Compound  System  Functional  Remark  Absolute value of the vacuum-level discontinuity across the film [eV]
isolated slab with 6 metal-atom layers built from bulk P21/c HfO2 in the (-111) orientation  double-sided H2O adsorption, 2 per side per 44 Å² cell  r2SCAN on r2SCAN+rVV10 geometries  not checked against measurements; sensitive to the arrangement of H  0.00
a free-standing (111) film of 5 cation layers cut from non-polar orthorhombic (Pbcn) Hf0.5Zr0.5O2  indexed on a 4.9 × 5.7 × 5.2 Å cell, Hf and Zr in alternate planes, with 2 H2O taken up on each face per 48 Å² cell  r2SCAN+rVV10  not checked against measurements; it may have no barrier to the lower form; sensitive to the arrangement of H; only metastable  0.17
isolated slab with 6 metal-atom layers built from bulk ferroelectric Pca21 ZrO2 in the (010) orientation  c as the polar axis, uptake of 2 HF per surface in a 27 Å² cell  HSE06 on r2SCAN+rVV10 geometries  not checked against measurements; sensitive to the arrangement of H  0.00